First-principles data

tetragonal Al2 La1 Si1 Zn1 [I4mm], neutral La vacancy defect (VLa), cell size N_atoms = 25; M06-SX; density of states within about 0.4 eV of the Fermi energy 0.290 states/eV per atom
orthorhombic Au4 Si4 Y3 [Immm], Ag-on-Au substitution (AgAu) (3-fold site), Ag doping level: 12.5%; DFT-HSE06; density of states within about 0.4 eV of the Fermi energy 0.293 states/eV per atom